Computed values

BaThSb$_2$ in R$\bar{3}$m, no. 166 / r²SCAN+SOC (remark: doubtful: the gap is so narrow that the bands may be crossed or inverted) / calculated band gap 0.14 eV